First-principles data

Formula	Space group	System	Functional	Work function φ [eV]
Sc3SnC	Pm-3m	(110) surface	r2SCAN	2.64